First-principles data

According to DFT (r2SCAN), Nb₃Rh₂Ir [P4/mmm] has a L* (CIELAB colour) of 82, a CIE a* of -2, a CIE 1976 b* coordinate of -1 and a metric chroma C*_ab of 2.
According to DFT (r2SCAN), Y8CP3Se3 [R-3m] has a number of 4d electrons per yttrium atom in filled states of 2.0, a number of 2p electrons per carbon atom in filled states of 3.4, a band center ε_2p − E_F of occupied C states of -2.22 eV, a number of 3p electrons per phosphorus atom in filled states of 3.9, a band center ε_3p − E_F of occupied P states of -3.23 eV and a number of 4p electrons per selenium atom in filled states of 4.6.
At the hybrid DFT (HSE06) level, Na₂PdSe₂ [Cmc2₁] shows a computed E_g of 1.6 eV.
At the DFT (r2SCAN) level, Y₃InO [Pm-3m] (remark: metallic, and in good metals electrons carry most of the heat) shows an electronic contribution to the thermal conductivity at 300 K (Wiedemann–Franz law) of 24 W/(m·K), a Pugh's ductility index (B/G) of 1.71, a longitudinal sound velocity v_L of 5.05 km/s, a transverse elastic wave velocity v_t of 2.89 km/s, an average sound velocity of 3.21 km/s, a Debye temp. of 343 K and a minimum lattice thermal conductivity κ_min of 0.77 W/(m·K).